Crystal, Case, Theory, Remark, ¹⁷O quadrupole coupling C_Q (eQV_zz/h) [MHz], Asymmetry η_Q of the quadrupole coupling tensor
InGaZnO4 in a low-density amorphous state at 5.53 g/cm³, "O atom (neighbours In at 2.07 Å (which has 6 O), In at 2.10 Å (5 O), In at 2.12 Å (5 O); 2.43 Å from the defect) at an O vacancy (charge +2; the missing O was bonded to 2 In, 1 Ga and 1 Zn; nearest metals Zn at 2.2 Å, In at 2.5 Å, In at 2.6 Å, Ga at 3.0 Å and Ga at 3.3 Å)", HSE06 on r2SCAN geometries, such values missed their lab check; a learned potential made the glass; includes a lasting rearrangement of the glass, 3.56, 0.54